Within GGA-PBEsol, the band of the bend of NH bonded to two Si (mixed with the antisymmetric Si-N stretch of NH bonded to two Si; one mode per cell) at the reacting site after the step N-H* + Hf(NMe2)4 → N-Hf(NMe2)3* + HNMe2 on β-Si3N4(0001) with 6.0 NH2 and 6.0 NH per nm² (1.5 nm² cell) (remark: not checked against measurements; the product may have lower forms) is found to have an IR intensity per cell from the dynamic dipole normal to the surface of 23 km/mol. The band of the antisymmetric Si-C stretch of CH3 bonded to Si (mixed with the skeletal bend at Si bonded to two C and two O; rock of CH3 bonded to Si; one mode per cell) at the reacting site after the step O-H* + O-SiMe2(NMe2)* → (O)2SiMe2* + HNMe2 (earlier: SiMe2(NMe2)2 binds at O-H and loses NMe2 as HNMe2) on amorphous SiO2 with 4.1 OH per nm² (1.5 nm² cell) was studied in rev-vdW-DF2 (remark: not checked against measurements; one small patch, and a learned potential made the glass; the product may have lower forms), where its IR intensity per cell from the dynamic dipole normal to the surface equals 13 km/mol. The band of the bend of SiH bonded to C and two Cl (2 modes per cell) at the reacting site after the step SiH2Cl2(g) → SiHCl2* + H* (at the two atoms of one dimer (bare Si and bare C)) on Si(001)-2×1 surface without adsorbates (2.4 nm² cell) was studied in r2SCAN+rVV10 (remark: not checked against measurements; this method's intensities are noisy on Si and Ge, and weak ones by twofold or more; the product may have lower forms), where its IR intensity per cell from the dynamic dipole normal to the surface equals 16 km/mol. Within GGA-PBEsol, the band of the Hf-Cl stretch of Cl bonded to Hf (one mode per cell) at the reacting site after the step HfCl4 → HfCl3* + Cl* on bare monoclinic HfO2(-111) (1.3 nm² cell) (remark: not checked against measurements; the product may have lower forms; rough, from few k-points) is found to have an infrared band strength per cell, summed over the two in-plane axes of 77 km/mol. The band of the Si-N stretch of NH2 bonded to Si (mixed with the motion of the slab's own bonds; antisymmetric Si-N stretch of NH bonded to two Si; 3 modes per cell) on amorphous Si2N2O with 1.7 NH2, 3.4 OH and 3.4 NH per nm² (1.2 nm² cell) was studied in GGA-PBEsol (remark: not checked against measurements; one small patch, and a learned potential made the glass; rough, from few k-points), where its infrared band strength per cell, summed over the two in-plane axes equals 450 km/mol. Within GGA-PBEsol, the band of the antisymmetric C-H stretch of CH3 bonded to Si (6 modes per cell) at the reacting site after the step O-H* + SiMe3(NMe2) → O-SiMe3* + HNMe2 on fully passivated Ge(100)-2×1 with one OH on each dimer atom along one side of the row and one H on each along the other (1.3 nm² cell) (remark: not checked against measurements; the product may have lower forms) is found to have an IR intensity per cell from the dynamic dipole normal to the surface of 7.5 km/mol. Within GGA-PBEsol, the band of the C-C stretch of CH bonded to two C and Ru (mixed with the bend of CH bonded to two C and Ru; the 4th highest in wavenumber of 4 such; one mode per cell) at the reacting site after the step aniline → NHPh* + H* (aniline dissociates at a bond to H) on bare ruthenium (0001) substrate (1.0 nm² cell) (remark: not checked against measurements; the product may have lower forms) is found to have an IR intensity per cell from the dynamic dipole normal to the surface of 1.2 km/mol. Within rev-vdW-DF2, the band of the rock of CH3 bonded to Si (mixed with the antisymmetric Si-C stretch of CH3 bonded to Si; the lower in wavenumber of 2 such; 2 modes per cell) at the reacting site after the step O-H* + SiMe3(NMe2) → O-SiMe3* + HNMe2 on a-Al<sub>2</sub>O<sub>3</sub> (7.2 OH/nm²) (1.1 nm² cell) (remark: not checked against measurements; one small patch, and a learned potential made the glass; the product may have lower forms) is found to have an IR intensity per cell from the dynamic dipole normal to the surface of 11 km/mol. Within rev-vdW-DF2, the band of the O-H stretch of OH bonded to Ga (6 modes per cell) on (OH + H)/GaAs(110) at full coverage (one OH atop each surface Ga, one H atop each surface As) (1.4 nm² cell) (remark: not checked against measurements) is found to have an IR intensity per cell from the dynamic dipole normal to the surface of 56 km/mol.